{"compound": "Ga₅InN₆", "space_group": "P3m1", "system": "neutral vacant N site (Va_N) (site 2 of 6), 48 atoms per supercell", "method": "r2SCAN", "average outward breathing displacement of the defect's nearest neighbours [Å]": -0.057, "maximum atomic displacement in the host lattice [Å]": 0.223}
{"compound": "Nb₂CO", "space_group": "P6̄m2", "system": "(112̄0) surface plane, 9.0 Å thick film", "method": "PBE", "computed bandgap [eV]": 0.00}
{"compound": "MgCo6Si2Ge4", "space_group": "P-6m2", "method": "PBEsol", "formation energy [eV/atom]": -0.39}
{"compound": "cubic zirconia", "space_group": "Fm3̄m", "system": "neutral vacant Zr site (Va_Zr), 24 atoms per supercell", "method": "PBE", "average outward breathing displacement of the defect's nearest neighbours [Å]": 0.118, "maximum atomic displacement in the host lattice [Å]": 0.118}
{"compound": "potassium phosphide", "space_group": "P6₃/mmc", "method": "HSE06@PBE", "computed bandgap [eV]": 0.82}
{"compound": "In₂AlGaP₃As", "space_group": "Amm2", "method": "WC", "volume per atom [Å3/atom]": 23.4}
{"compound": "B₂Te₅", "space_group": "I4/m", "system": "(100) surface plane, 16.0 Å thick film", "method": "HSE06", "computed bandgap [eV]": 1.17}
{"compound": "mercury telluride", "system": "slab model of the (110) surface, approx. thickness 12 Å, S instead of the outermost Te", "method": "revTPSS", "ionization energy [eV]": 5.16}